Simulation summary

DFT-r2SCAN gives rhombohedral Co3CrHf2 (R-3m) a real part of the dielectric function at 633 nm of -0.85 and an imaginary relative permittivity (2nk) at 633 nm of 32. DFT-r2SCAN predicts that hexagonal RhSe2Zr6 (P-62m) has a real part of the dielectric function at 633 nm of -2.2 and an imaginary relative permittivity (2nk) at 633 nm of 26. DFT-r2SCAN gives Pd8GeP2 (C2/m) a real part of the dielectric function at 633 nm of -1.9 and an imaginary relative permittivity (2nk) at 633 nm of 19. DFT-r2SCAN gives Mg6Ag5 (Immm) a real part of the dielectric function at 633 nm of -14 and an imaginary relative permittivity (2nk) at 633 nm of 11. DFT-r2SCAN gives orthorhombic Hf2Rh2Sc (Cmcm) a real part of the dielectric function at 633 nm of -3.5 and an imaginary relative permittivity (2nk) at 633 nm of 15. DFT-r2SCAN predicts that trigonal ordered Zr1.5Ti0.5CSe (P3m1) has a real part of the dielectric function at 633 nm of -0.16 and an imaginary relative permittivity (2nk) at 633 nm of 10. DFT-r2SCAN predicts that orthorhombic Al2Ba2Zn (Immm) has a real part of the dielectric function at 633 nm of 1.5 and an imaginary relative permittivity (2nk) at 633 nm of 13. DFT-r2SCAN gives Ni2MnSi (Fm-3m) a real part of the dielectric function at 633 nm of 4.2 and an imaginary relative permittivity (2nk) at 633 nm of 8.4. DFT-r2SCAN predicts that trigonal CInMnMo (P-3m1) has a real part of the dielectric function at 633 nm of 5.9 and an imaginary relative permittivity (2nk) at 633 nm of 23. DFT-r2SCAN gives LaRh2Al9 (P6/mmm) a real part of the dielectric function at 633 nm of -4.7 and an imaginary relative permittivity (2nk) at 633 nm of 39. DFT-r2SCAN predicts that tetragonal IrRu4V5 (P4/mmm) has a real part of the dielectric function at 633 nm of 8.8 and an imaginary relative permittivity (2nk) at 633 nm of 37. DFT-r2SCAN predicts that Y2Au3Zn6 (P-62m) has a real part of the dielectric function at 633 nm of -19 and an imaginary relative permittivity (2nk) at 633 nm of 18.